First-principles data

Calculations on Fe₁₁ReY (space group Imm2) with r2SCAN yield a formation enthalpy of 0.04 eV per atom.
Calculations on Mg₄O₅V (space group C2/m) (element: V) with PBEsol+U+V (U and V by linear response) yield a maximum local magnetic moment (PBEsol+U+V) of 2.24 Bohr magnetons.
With r2SCAN, we obtain for Mg₂P₄SiSn (space group I4̄) an average volume per atom of 22.9 Å^3/atom.
With r2SCAN, we obtain for Ta3B2 (space group P4/mbm) a calculated band gap of 0.00 eV.